Simulation summary

[r2SCAN+rVV10 shifted to the HSE06 gap] monoclinic MgV2O2F8 [C2/m]: b-axis refractive index at 589 nm = 1.57, real part of the refractive index for E ∥ a at 589 nm = 1.59, n(589 nm, E ⊥ ab) = 1.78
[r2SCAN+rVV10] triclinic Sm(IO3)3·2H2O [P-1]: hole density-of-states effective mass = 9.1 mₑ, valence band effective density of states N_v at 300 K = 6.9e+20 cm^-3, energy offset between the first and second valence bands = 0.01 eV
[hybrid DFT (HSE06)] Sr2Pb(OH)8 [P21/c]: computed smallest direct band-gap energy E_g,dir = 4.21 eV, computed band gap in the presence of spin-orbit coupling = 4.23 eV, computed min. direct gap (incl. SOC) = 4.23 eV
[DFT (r2SCAN)] tetragonal LaCoNiGe2 [I-4m2]: magnetic moment = 0.3 μB/atom
[DFT (r2SCAN)] orthorhombic Li5SbS4Cl2 [Amm2]: CBM effective mass = 1.40 mₑ
[DFT (r2SCAN)] trigonal Y2TeO6 [P321]: effective mass of conduction electrons within the a–b plane = 0.80 mₑ, electron effective mass along [001] = 1.0 mₑ
[DFT (r2SCAN)] monoclinic Ca3Cu2In4 [C2/m]: V_zz(Cu) = 5.60 ×10²¹ V/m², EFG asymmetry (Cu) = 0.09, absolute value of eQV_zz/h at the copper nucleus = 29.8 MHz, Cu NQR frequency ν_NQR (highest line) = 14.9 MHz
[DFT (r2SCAN)] LaPd2Ag [R-3m]: CIELAB lightness L* = 74, a* (CIELAB colour) = 4, b* (CIELAB color) = 1, chroma C* = 4
[DFT (r2SCAN)] Nb2FeAl3 [P63/mmc]: B_0 = 158 GPa
[r2SCAN+rVV10] C6H12ClCuNO5 [Cc]: magnetic moment = 0.0 μB/atom
[r2SCAN+rVV10] tetragonal Cs4InSbCl12 [P4/mmm]: mean net atomic charge of Cs from Bader analysis = 0.87 e, mean net atomic charge of In from Bader analysis = 1.73 e, mean net atomic charge of Sb from Bader analysis = 2.34 e, mean net atomic charge of Cl from Bader analysis = -0.63 e
[r2SCAN+U+rVV10] orthorhombic CuMnO2F2 [Cmmm]: magnetic moment = 0.0 μB/atom
[DFT (r2SCAN)] hexagonal CaPtZn [P-62m]: Ca 3d contribution to N(E_F) in states per eV per Ca atom = 0.20, Pt 5d contribution to N(E_F) in states per eV per Pt atom = 0.11, Zn 3d contribution to N(E_F) in states per eV per Zn atom = 0.005
[hybrid DFT (HSE06)] rhombohedral Ra3(AsO4)2 [R-3m]: computed energy band gap = 5.8 eV
[DFT (r2SCAN)] orthorhombic PdZr6N4 [Cmcm]: Pd 4d contribution to N(E_F) in states per eV per Pd atom = 0.23, Zr 4d contribution to N(E_F) in states per eV per Zr atom = 0.51, N 2p contribution to N(E_F) in states per eV per N atom = 0.091
[r2SCAN+U] AgCu2IrCl8 [P-1]: E_f = -0.7 eV per atom
[r2SCAN+U] monoclinic Np2O2Cl4F [C2/m]: computed energy band gap = 1.7 eV
[hybrid DFT (HSE06)] monoclinic ordered Na2.5Li0.5FeCO7P [Pm]: largest absolute integrated magnetization in any Fe atomic sphere = 3.43 μ_B
[hybrid DFT (HSE06)] K3SbBr2F6 [C2/m]: computed smallest direct band-gap energy E_g,dir = 3.73 eV, computed band gap in the presence of spin-orbit coupling = 3.66 eV, computed min. direct gap (incl. SOC) = 3.66 eV
[DFT (r2SCAN)] monoclinic TaVS [P2_1/c]: average interband dielectric loss factor ε″ over the 800–2500 nm band = 40
[DFT (r2SCAN)] orthorhombic VRhPt2 [Ama2]: worst-axis resistivity scaling figure of merit ρ_0 × λ = 21.6 ×10⁻¹⁶ Ω m², current spin polarization = 50 %
[r2SCAN+rVV10] trigonal WMo2Te2Se2S2 [P3m1]: DOS at E_F with SOC = 0.04 per eV per atom
[DFT (r2SCAN)] monoclinic Sc6SnGe2Se3 [C2/m]: elastic stiffness constant C11 = 158 GPa, elastic stiffness constant C12 = 35.2 GPa, elastic stiffness constant C13 = 31.8 GPa, elastic stiffness constant C22 = 127 GPa, elastic stiffness constant C23 = 65.1 GPa, elastic stiffness constant C33 = 133 GPa
[DFT (r2SCAN)] tetragonal Y4ScAg [P4/mmm]: absorption cross section per unit volume of a small sphere in water from 400 to 700 nm = 21 μm²/μm³, absorption cross section per unit volume of a small sphere in water from 700 to 1350 nm = 7.0 μm²/μm³